DFT results

The V<sub>N</sub><sup>0</sup> defect (site 2 of 2) in Sc<sub>2</sub>N (R-3m, rhombohedral) (24-atom cell, N-rich growth conditions) was studied in WC (remark: doubtful: it includes the strain energy of another functional's geometry), where its defect formation enthalpy ΔH<sub>f</sub> equals 5.23 eV.

The La<sub>Au</sub><sup>0</sup> defect in BaLaAuTe<sub>3</sub> (Cmcm, orthorhombic) (36-atom supercell, elemental reference states) was studied in r2SCAN meta-GGA, where its defect formation enthalpy ΔH<sub>f</sub> equals 0.13 eV.

The V<sub>Cd</sub><sup>0</sup> defect (site 4 of 5) in Cd<sub>5</sub>ZnSe<sub>4</sub>Te<sub>2</sub> (Cm, monoclinic) (36-atom supercell, elemental reference states) was studied in PET-OMat-S (machine-learned potential), where its defect formation enthalpy ΔH<sub>f</sub> equals 2.60 eV.

The V<sub>Fr</sub><sup>0</sup> defect in Fr<sub>2</sub>AgF<sub>6</sub> (Fm-3m, cubic) (36-atom supercell, elemental reference states) was studied in r2SCAN-L (remark: doubtful: it includes the strain energy of another functional's geometry), where its defect formation enthalpy ΔH<sub>f</sub> equals 5.82 eV.

Within GGA-PBEsol, the V<sub>Te</sub><sup>0</sup> defect (site 3 of 4) in ordered Hf<sub>0.8</sub>Zr<sub>0.2</sub>Se<sub>1.2</sub>Te<sub>0.8</sub> (P3m1, trigonal) (45-atom supercell, elemental reference states) (remark: doubtful: it includes the strain energy of another functional's geometry) is found to have a defect formation enthalpy ΔH<sub>f</sub> of 2.18 eV.

Within PET-MAD-S 1.6 (machine-learned potential), the V<sub>Te</sub><sup>0</sup> defect (site 1 of 4) in ordered Zr<sub>0.75</sub>Ti<sub>0.25</sub>Te<sub>2</sub> (C2/m, monoclinic) (24-atom supercell, elemental reference states) (remark: doubtful: it includes the strain energy of another functional's geometry) is found to have a defect formation enthalpy ΔH<sub>f</sub> of 2.33 eV.

The V<sub>O</sub><sup>0</sup> defect in HfZrN<sub>2</sub>O (I4mm, tetragonal) (25-atom supercell, elemental reference states) was studied in MACE-MPA-0 (machine-learned potential), where its defect formation enthalpy ΔH<sub>f</sub> equals 6.49 eV.

Within GGA-PBEsol, the V<sub>Si</sub><sup>0</sup> defect in Ca<sub>3</sub>SiO<sub>5</sub> (P6<sub>3</sub>mc, hexagonal) (36-atom supercell, elemental reference states) (remark: doubtful) is found to have a defect formation enthalpy ΔH<sub>f</sub> of 14.48 eV.

Within r2SCAN meta-GGA, the V<sub>In</sub><sup>0</sup> defect (site 1 of 7) in In<sub>7</sub>NAs<sub>6</sub> (R3m, rhombohedral) (42-atom supercell, elemental reference states) is found to have a defect formation enthalpy ΔH<sub>f</sub> of 3.80 eV.

Within r2SCAN meta-GGA, the Sc<sub>Rh</sub><sup>0</sup> defect (site 2 of 2) in LaSc<sub>5</sub>Rh<sub>4</sub> (P4/mmm, tetragonal) (40-atom supercell, elemental reference states) is found to have a defect formation enthalpy ΔH<sub>f</sub> of 3.16 eV.

Within MACE-MPA-0 (machine-learned potential), the V<sub>Mg</sub><sup>0</sup> defect in Mg<sub>2</sub>YAg (Cmcm, orthorhombic) (32-atom supercell, elemental reference states) is found to have a defect formation enthalpy ΔH<sub>f</sub> of 1.40 eV.

A neutral Pd-on-In antisite (4-fold site) in Ba2Pd4ZnIn3 (C222) (30-atom cell, from the pure elements) was studied in GGA-PBEsol, where its defect formation enthalpy ΔH<sub>f</sub> equals 0.59 eV.

Within r2SCAN+SOC, the V<sub>Tl</sub><sup>0</sup> defect (site 2 of 2) in AuTlSb (Pna2<sub>1</sub>, orthorhombic) (24-atom supercell, elemental reference states) (remark: doubtful: it includes the strain energy of another functional's geometry) is found to have a defect formation enthalpy ΔH<sub>f</sub> of 0.74 eV.

The V<sub>W</sub><sup>0</sup> defect (site 1 of 2) in W<sub>2</sub>Ru<sub>3</sub>Ir<sub>3</sub> (Pm, monoclinic) (32-atom supercell, elemental reference states) was studied in PET-OMat-S (machine-learned potential), where its defect formation enthalpy ΔH<sub>f</sub> equals 3.83 eV.

The V<sub>Ti</sub><sup>0</sup> defect (site 3 of 5) in Ti<sub>5</sub>NbC<sub>2</sub>N<sub>4</sub> (P3m1, trigonal) (48-atom supercell, elemental reference states) was studied in r2SCAN meta-GGA, where its defect formation enthalpy ΔH<sub>f</sub> equals 3.07 eV.

Within r2SCAN meta-GGA, the Y<sub>Ca</sub><sup>0</sup> defect in Ca<sub>2</sub>YAu<sub>3</sub> (Cmmm, orthorhombic) (24-atom supercell, elemental reference states) is found to have a defect formation enthalpy ΔH<sub>f</sub> of -0.28 eV.

A neutral B interstitial in Nb2VPd9 (P4/mmm) (24-atom cell, from the pure elements) was studied in GGA-PBEsol, where its defect formation enthalpy ΔH<sub>f</sub> equals 1.12 eV.

Within r2SCAN meta-GGA, the Nb<sub>Hf</sub><sup>0</sup> defect (site 2 of 3) in Hf<sub>3</sub>Ta<sub>4</sub>NbC<sub>8</sub> (Cm, monoclinic) (48-atom supercell, elemental reference states) is found to have a defect formation enthalpy ΔH<sub>f</sub> of 0.97 eV.

A neutral Sb vacancy (next to 1 Ga and 3 In) in In3GaP2Sb2 (Pm) (32-atom cell, from the pure elements) was studied in PET-OMat-S (machine-learned potential), where its defect formation enthalpy ΔH<sub>f</sub> equals 0.72 eV.

Within r2SCAN meta-GGA, the Ru<sub>Nb</sub><sup>0</sup> defect in Nb<sub>2</sub>RuPd<sub>5</sub> (Pbam, orthorhombic) (32-atom supercell, elemental reference states) is found to have a defect formation enthalpy ΔH<sub>f</sub> of 2.77 eV.

Within SevenNet-0 (machine-learned potential), the Ti<sub>Ru</sub><sup>0</sup> defect in Ti<sub>3</sub>Ru<sub>2</sub>Cu (P4/mmm, tetragonal) (24-atom supercell, elemental reference states) is found to have a defect formation enthalpy ΔH<sub>f</sub> of 1.66 eV.

The C<sub>i</sub><sup>0</sup> defect in Fe<sub>6</sub>Co (R-3m, rhombohedral) (28-atom cell, Co-rich growth conditions) was studied in HSE06 hybrid DFT (remark: doubtful: it includes the strain energy of another functional's geometry), where its defect formation enthalpy ΔH<sub>f</sub> equals 2.05 eV.

The Ge<sub>Ag</sub><sup>0</sup> defect (site 2 of 2) in Pd<sub>12</sub>Ag<sub>3</sub>Ge (P4/mmm, tetragonal) (32-atom supercell, elemental reference states) was studied in TM (remark: doubtful: it includes the strain energy of another functional's geometry), where its defect formation enthalpy ΔH<sub>f</sub> equals -1.77 eV.

The V<sub>Se</sub><sup>0</sup> defect in a sheet of BiSeBr (36-atom supercell, elemental reference states) was studied in mBEEF (remark: doubtful: it includes the strain energy of another functional's geometry), where its defect formation enthalpy ΔH<sub>f</sub> equals 1.99 eV.